DFT results

amorphous InGaZnO4 of low density (5.53 g/cm³), O atom (neighbours Ga at 1.85 Å (which has 4 O), In at 2.07 Å (4 O), In at 2.16 Å (5 O); 2.84 Å from the defect) at an O vacancy (charge +2; the missing O was bonded to 1 In, 1 Ga and 1 Zn; nearest metals Ga at 1.8 Å, Zn at 1.8 Å, In at 2.2 Å, Zn at 2.8 Å and Zn at 3.3 Å), 1 eV broadening, energy scale calibrated to ZnO's measured peak by r2SCAN with half a core hole (remark: such values missed their lab check; a learned potential made the glass) → X-ray absorption onset E$_{onset}$ at the O K edge (0.25 Mb criterion) 531.09 eV, O K-edge absorption centroid position in the 528–548 eV window 538.81 eV, X-ray absorption peak energy E$_p$ (O K edge, 1st of 4 peaks) 533.0 eV, O K-edge NEXAFS peak energy (2nd peak out of 4) 538.0 eV, energy of the 3rd of 4 peaks in the O K-edge XAS spectrum 541.6 eV, X-ray absorption peak energy E$_p$ (O K edge, 4th of 4 peaks) 544.4 eV